Simulation summary

AgAuCa (space group Imm2) by LAK (remark: doubtful: it includes the strain energy of another functional's geometry) => E_form -0.49 eV atom⁻¹
Cs2Rb2TlBr5 (space group C2) by PBEsol => E_form -1.68 eV atom⁻¹
AuIS2 (space group C2221) by r2SCAN+D4 => E_form -0.15 eV atom⁻¹
ordered RbNaSe0.5Te0.5 (space group P4mm) by PET-OMat-S (machine-learned potential) => E_form -1.05 eV atom⁻¹
MoTa5 (space group Cmmm) by PET-OMat-S (machine-learned potential) => E_form -0.05 eV atom⁻¹
LuTaS4 (space group C2/c) by r²SCAN => E_form -1.53 eV atom⁻¹
Mg3S2Se2Te2Zn3 (space group P1) by MACE-MPA-0 (machine-learned potential) => E_form -0.89 eV atom⁻¹
AlBCu2S4 (space group I-4) by r²SCAN => E_form -0.72 eV atom⁻¹
Al3InN3Sb (space group Pm) by LDA => E_form -0.65 eV atom⁻¹
La2Mg (space group C2/c) by optB88-vdW (remark: doubtful: it includes the strain energy of another functional's geometry) => E_form -0.01 eV atom⁻¹
B2MoRe (space group Amm2) by PBEsol => E_form -0.35 eV atom⁻¹
Ag4Rh (space group I4/m) by MACE-MPA-0 (machine-learned potential) => E_form 0.16 eV atom⁻¹
Rb2NaRhI4Br2 (space group C2/m) by PET-MAD-S 1.6 (machine-learned potential) => E_form -1.33 eV atom⁻¹
CdO6Sr5 (space group C2/m) by MACE-MPA-0 (machine-learned potential) => E_form -2.57 eV atom⁻¹
GeIrSr2 (space group Amm2) by PET-OMAD-S (machine-learned potential) => E_form -0.45 eV atom⁻¹
CMoNTa (space group P-3m1) by r²SCAN => E_form -0.50 eV atom⁻¹
S5TeTi2W (space group P3m1) by rVV10 => E_form -1.01 eV atom⁻¹
AuInSn (space group F-43m) by PBEsol => E_form -0.21 eV atom⁻¹
Ba2O6TlV (space group I4/m) by PBEsol => E_form -2.26 eV atom⁻¹
Lu3Zr (space group Pm-3m) by rSCAN (remark: doubtful: it includes the strain energy of another functional's geometry) => E_form 0.09 eV atom⁻¹
TaMo2AlB8 (space group P6/mmm) by MS2 (remark: doubtful: it includes the strain energy of another functional's geometry) => E_form -0.30 eV atom⁻¹
AgAl2Pt2Ru (space group P-4m2) by HSE06 => E_form -0.21 eV atom⁻¹
TeSe2 (space group R-3m) by LDA (remark: doubtful: it includes the strain energy of another functional's geometry) => E_form 0.00 eV atom⁻¹
AlBCo (space group P4/nmm) by LDA => E_form -0.31 eV atom⁻¹
N4TaTiZr2 (space group Cmmm) by HSE06 => E_form -1.57 eV atom⁻¹
Al4CuPtY2 (space group Amm2) by TM (remark: doubtful: it includes the strain energy of another functional's geometry) => E_form -0.70 eV atom⁻¹
ordered ZnS0.2Se0.8 (space group R3m) by LDA => E_form -0.63 eV atom⁻¹
Ta2WNbC4 (space group Cmmm) by OFR2 (remark: doubtful: it includes the strain energy of another functional's geometry) => E_form -0.49 eV atom⁻¹
As2Ga6P3Sb (space group Pmm2) by PET-MAD-S 1.6 (machine-learned potential) => E_form -0.41 eV atom⁻¹
AgSbSe3 (space group Cmcm) by PET-OMat-S (machine-learned potential) => E_form -0.05 eV atom⁻¹
IrMgTi2 (space group Fm-3m) by HSE06 (remark: doubtful: it includes the strain energy of another functional's geometry) => E_form -0.42 eV atom⁻¹
Cl5Fr2Li3 (space group C2/m) by PET-MAD-S 1.6 (machine-learned potential) => E_form -2.10 eV atom⁻¹